Computed values

Formula  Space group  System  Functional  Remark  Result
aqueous cleavage of the Si-Si bond of Si(BH3⁻)(SiH3)(OH)-SiH3 (a cluster model of silicon with boron) by water  -  in neat water with 3 additional explicit waters, direct route without adduct formation  r²SCAN-D4/SMD//B3LYP-D4  this method missed its lab check; the change with temperature is unreliable  log10 of the pseudo-first-order Eyring rate constant per bond in s⁻¹ at 80 °C in pure water -5.2; log10 of the pseudo-first-order Eyring rate constant per bond in s⁻¹ at 160 °C in pure water -3.4
amorphous mixed oxide of indium, gallium and zinc in the atomic proportions 4:2:3  -  In atom (bonded to 6 O at 2.08 to 2.46 Å), melt-quench model no. 2, without defects  HSE06 on r²SCAN geometries  such values missed their lab check, which had only other elements; a learned potential made the glass  ¹¹⁵In NMR quadrupolar coupling parameter C_Q -203 MHz
aqueous cleavage of the Si-O bond of Si(OH)3-OAl(OH)3⁻ (a cluster model of a silicate of Al) by HF2⁻  -  associative pathway, 3 additional explicit waters, etchant concentration 1 mol/L  ωB97M-V/SMD//B3LYP-D4  this method missed its lab check; continuum solvation is poor at so high a charge; the metal has fewer neighbors than in many solids, so may react far more easily than its film; the metal may hold too few waters; forms with a further bridge, which can be much lower, were left out  gas-phase electronic energy term in the Gibbs free energy barrier ΔG‡ at 25 °C 181.8 kJ/mol; continuum solvation contribution to the Gibbs energy of activation at 25 °C -196.8 kJ/mol; contribution of the zero-point energy change to the free energy of activation at 25 °C 10.4 kJ/mol; thermal enthalpy term in the activation free energy at 25 °C -7.0 kJ/mol; −TΔS‡ at 25 °C 71.0 kJ/mol
amorphous InGaZnO₄ (a-InGaZnO₄)  -  O atom (bonded to 1 In and 3 Zn; 3.26 Å from the defect) at interstitial H (charge +1; as a hydroxyl; nearest metals Ga at 2.4 Å, Zn at 2.5 Å, Zn at 2.7 Å, Zn at 2.8 Å and Ga at 3.0 Å)  r²SCAN  not checked against measurements; a learned potential made the glass; without the cell's charged background, about 0.2 eV higher per unit of positive charge; with the core hole its sign may differ  initial-state ΔBE(O 1s) vs. the O mean in the defect-free film -0.34 eV; initial-state oxygen 1s core-electron binding energy minus that of the same atom without the defect 0.31 eV
amorphous SiO₂ with 4.1 OH/nm²  -  (1-ethyl-1,4-cyclohexadiene)(ethylbenzene)ruthenium adsorbed on a full inhibitor layer of (dimethylamino)trimethylsilane (bound by SiMe3(NMe2) + H* → SiC3H9* + C2H7N; 2.8 per nm²), less one molecule per cell,, 1.45 nm² surface unit cell  ωB97M-V//r²SCAN+rVV10  not checked against measurements; one patch of a glass that a learned potential made; the slab has a lower form  ΔE_ads for the molecularly adsorbed state (negative = stable) -0.97 eV
hexagonal elemental ruthenium  P6₃/mmc  interstitial fluorine at the prism-plane ⟨a⟩-type edge dislocation, Burgers vector b = 1/3⟨11-20⟩, dislocation line ∥ [0001], glide plane (11̄00), defect spacing along the line 8.5 Å  r²SCAN on PBEsol geometries  this method missed its lab check in other metals  segregation energy to the dislocation, sign chosen so that positive means attraction 3.79 eV
conversion of the ring species cyclo[C(CHCH)CHCHCHCHCH]* to cyclo[C(CHCH)CCHCHCHCH]* with release of H* onto Mo(321)  -  -  rev-vdW-DF2  not checked against measurements  reaction energy with each species adsorbed separately -0.20 eV
rutile tin(IV) oxide  -  interstitial carbon atom, μi = μi(pure element) for every species  HSE  a lower state may be missing; not checked against measurements  formation energy with the Fermi level at midgap 0.71 eV; stable charge state q at midgap EF 4 e; E_f(q = +4, EF = E_VBM) -5.01 eV
Cu(111) (clean surface)  -  O atom (bonded to C and Si, and to Cu of the surface) of intact adsorbed SiMe3(OMe), θ = 1.14 nm⁻²  r²SCAN ΔSCF on r²SCAN+rVV10 geometries  not checked against measurements  core-level O 1s binding-energy shift (relative to O bonded to C and Si in gaseous SiMe3(OMe), after adding the adsorbate-free surface's work function) -0.48 eV; initial-state part of the O 1s shift (relative to O bonded to C and Si in gaseous SiMe3(OMe), after adding the adsorbate-free surface's work function) 1.80 eV; final-state (screening) part of the O 1s shift (relative to O bonded to C and Si in gaseous SiMe3(OMe), after adding the adsorbate-free surface's work function) -2.28 eV
amorphous In-Ga oxide (In:Ga = 1:5)  -  O atom (bonded to 3 Ga; 1.73 Å from the defect) at interstitial H (charge -1; as a hydroxyl; nearest metals Ga at 2.6 Å, Ga at 2.6 Å, Ga at 2.7 Å, Ga at 2.8 Å and Ga at 2.8 Å)  r²SCAN  such values missed their lab check; a learned potential made the glass; metals trap two of the electrons, and in HSE06 such forms are almost never as stable as charge +1; includes a lasting rearrangement of the glass  ¹⁷O C_Q 3.89 MHz; quadrupole asymmetry parameter η 0.41
amorphous Ga₂O₃ (a-Ga₂O₃)  -  Ga atom (bonded to 5 O; to 4 O without the defect; 3.90 Å from the defect) at an O vacancy (charge +2; the missing O was bonded to 3 Ga; nearest metals Ga at 2.1 Å, Ga at 2.4 Å, Ga at 3.0 Å, Ga at 3.2 Å and Ga at 3.5 Å)  LAK on r²SCAN geometries  such values missed their lab check; a learned potential made the glass; the structure isn't a minimum in HSE06; includes a lasting rearrangement of the glass  quadrupole interaction constant C_Q of the ⁷¹Ga nucleus 32.0 MHz
aqueous-phase scission of the silicon–nitrogen bond in Si(NH₂)₃-N(CH₃)₂ (a molecular model for SiCN) by the OH⁻ ion  -  associative pathway, 3 additional explicit waters, etchant concentration 1 mol/L  PBE0-D3(BJ)/SMD//B3LYP-D4  this method missed its lab check; the change with temperature is unreliable; ωB97M-V's Si-N barriers are far below those from measured etch rates  per-bond log10 TST rate (rate in s⁻¹) for 1 M etchant at T = 80 °C 0.8
β-Si₃N₄(0001) surface with 6.0 NH₂ and 6.0 NH groups per nm²  -  Al atom (bonded to 2 C and Cl, and to N of the surface) of intact adsorbed AlMe2Cl, θ = 0.67 nm⁻²  r²SCAN on r²SCAN+rVV10 geometries  -  net Bader charge of the aluminum atom in the ground state 2.33 e; final-state Bader charge of Al, including the core-hole charge 2.45 e; adsorbate's uptake of Bader electrons in response to core ionisation (overstates the charge transfer) 0.18
the aqueous cleavage of the Si-O bond of Si(OH)3-OPO(OH)2 (a cluster model of phosphosilicate glass) by water  -  3 further explicit waters, in pure water, associative path  PBE0-D3(BJ)/SMD//B3LYP-D4  this method missed its lab check  free energy of the pre-reaction complex with respect to the isolated reactants at 25 °C -27.5 kJ/mol; Gibbs free energy of the first intermediate (adduct) relative to the separated reactants at 25 °C 12.9 kJ/mol; ΔG‡(TS2, H transfer) measured from the separated reactants at 25 °C 22.1 kJ/mol; ΔG(IM2) relative to isolated reactants (adduct, T = 25 °C) 12.2 kJ/mol; Gibbs free energy of TS3 (Si-O bond cleavage) relative to the separated reactants at 25 °C 15.1 kJ/mol; Gibbs free energy of the product complex relative to the separated reactants at 25 °C -25.2 kJ/mol
reaction Ru(chd)(CO)3(g) + SiHCl3(g) → RuSi(s) + C6H6(g) + 3 CO(g) + 3 HCl(g)  -  chd: 1,3-cyclohexadiene  r²SCAN+rVV10//rev-vdW-DF2  this method missed its lab check, putting depositions too far uphill  electronic energy of reaction 3.93 eV; reaction free energy at 200 °C with each gas at 1 bar 0.22 eV; reaction free energy at 300 °C with each gas at 1 bar -0.47 eV; reaction free energy at 400 °C with each gas at 1 bar -1.15 eV
CpH* on CoAl(110) (Al/Co termination)  -  -  detailed balance with unit sticking on optB88-vdW//rev-vdW-DF2  the same calculation in rev-vdW-DF2 missed its lab check on binding energies  log10(k_des/s⁻¹) at 200 °C -0.5; log10(k_des/s⁻¹) at 300 °C 2.7; log10(k_des/s⁻¹) at 400 °C 5.0
D022 TaNi3  I4/mmm  -  r²SCAN  not checked against measurements  Ta-s fraction of the projected DOS at the Fermi energy 4 %; PDOS_Ta-p(EF)/ΣPDOS(EF) 3 %; percentage Ta d character of the projected density of states at the Fermi level 29 %; Ni-s fraction of the projected DOS at the Fermi energy 5 %; PDOS_Ni-p(EF)/ΣPDOS(EF) 9 %; percentage Ni d character of the projected density of states at the Fermi level 50 %
H-terminated Si(001)-(2×1)  -  reaction Ge2H6(g) + H* → GeH3* + GeH4(g) (exchange with a surface group; the molecule's Ge atom gives one of its own H atoms to the leaving group, and takes the surface's) at a surface Ge atom next to Ge, surface cell area 2.36 nm²  r²SCAN+rVV10  not checked against measurements  reactant adsorption energy (negative if bound) -0.35 eV; energy of the separated products relative to the separated reactants -0.27 eV; reaction energy from separated reactants to adsorbed products, before desorption -0.47 eV; ΔE_des of the gaseous product 0.20 eV
gaseous BF2Br  -  name: bromodifluoroborane  ωB97M-V//ωB97X-D3(BJ)  -  Br 4p character of the orbital vacated on vertical ionization 94 %; RMS radius of the orbital vacated by vertical ionization 1.3 Å
polar orthorhombic (Pca21) ZrO2 with Y on 3.12% of the cation sites and V on 3.12% of the cation sites  -  stress-free, one quasi-random Zr30YVO64 cell  DFT-LDA  not checked against measurements  Hill-averaged bulk modulus 204 GPa; GH 101 GPa
the aqueous cleavage of the Si-O bond of Si(OSiH3)3-OH (a cluster model of SiO2) by HF with acetic acid  -  3 further explicit waters, etchant at 1 mol/L, its parts already together, associative path  r²SCAN-D4/SMD//B3LYP-D4  this method missed its lab check; in ωB97M-V/SMD it lies below a neighboring minimum, so is no barrier from that side  ΔG‡(TS2, H transfer) measured from the separated reactants at 25 °C 30.1 kJ/mol
GeH₃⁺ formation by elimination of neutral GeCl₃ from gas-phase Ge(GeH₃)Cl₃⁺  -  -  ωB97M-V//ωB97X-D3(BJ)  not checked against measurements  dissociation energy (T = 0 K) 0.91 eV
N_O in amorphous Ga-Zn oxide (Ga:Zn = 5:1)  -  charge -1, as a nitride ion, with N bonded to Ga at 1.87 Å, Ga at 1.89 Å, Zn at 1.93 Å, Zn at 2.00 Å  r²SCAN  a learned potential made the glass  highest harmonic wavenumber of the defect with the host atoms frozen 753 cm⁻¹; Bader charge q_Bader of that N -1.59 e
magnesium monoxide  -  phosphorus-on-magnesium substitution, net charge +3 per defect, number density 1 x 10^20/cm^3, scattering by free charge carriers excluded  PBEsol (partly with r²SCAN force constants) + T-matrix and Boltzmann transport  the same calculation in r2SCAN missed its lab check on dopants that give free carriers  average defect scattering rate of 2 THz phonons from mass contrast alone 0.0078 ns⁻¹; average defect scattering rate of 3 THz phonons from mass contrast alone 0.045 ns⁻¹; average defect scattering rate of 4 THz phonons from mass contrast alone 0.17 ns⁻¹; average defect scattering rate of 6 THz phonons from mass contrast alone 1.6 ns⁻¹; average defect scattering rate of 8 THz phonons from mass contrast alone 15 ns⁻¹; average defect scattering rate of 12 THz phonons from mass contrast alone 5.3 ns⁻¹